DFT results

Y3Bi2S in P-3m1, (11-20) facet, 8.4 Å film / DFT (r2SCAN) / DOS near EF (about ±0.2 eV): 0.356 states/eV per atom
HfTiSnS6 in R3, 2D form, 2 layers / r2SCAN+D3(BJ) (remark: doubtful: the cells may differ in a second way, such as a distortion that only some of them made, so their differences needn't come from the stated change) / conduction band minimum below the vacuum level: 5.9 eV
Ag12InAl3 in P4/mmm, neutral silver vacancy defect (Vac_Ag) (site 2 of 5), 32-atom cell / hybrid DFT (HSE06) (remark: doubtful) / DOS near EF (about ±0.4 eV): 0.288 states/eV per atom
LaRhGe in C2/m, (0 0 1) facet, 10.4 Å film / WC (remark: doubtful: it includes the strain energy of another functional's geometry) / surface formation energy: 1.0 J/m^2
Sr2Zn6Ga3 in P-62m, (10-10) surface, 6.7 Å film / BEEF-vdW (remark: doubtful) / DOS near EF (about ±0.2 eV): 0.543 states/eV per atom
Mg2Ir3Zn3 in Amm2, neutral nitrogen in an interstitial position (N_i), 24-atom cell, from the pure elements / DFT (r2SCAN) / energy of formation: 0.7 eV
spinel ZnGa2O4 in Fd-3m, Bi substituting for Zn, 1 in 4 / vdW-DF3-opt1 / substitution energy E_sub: 3.8 eV
HfWRuC in P-6m2 / vdW-DF-C09 / DOS near EF (about ±0.4 eV): 0.542 states/eV per atom